compound  case  method  remark  q(E$_{F}$ = E$_{VBM}$), Al$_{0.25}$Ga$_{0.75}$N [e]  lowest-energy charge state with the Fermi level at the Al$_{0.25}$Ga$_{0.75}$N CBM [e]
Ga replacing Si near the interface of SiO$_{2}$ on the polar Al$_{0.25}$Ga$_{0.75}$N surfaces  a-SiO$_{2}$/Al$_{0.25}$Ga$_{0.75}$N(000$\bar{1}$) N-face, interface 2, 2.0 Å into the a-SiO$_{2}$, site bonded to 1 N and 3 O  r²SCAN  one site in one model; shallow levels aren't counted  0.00  -1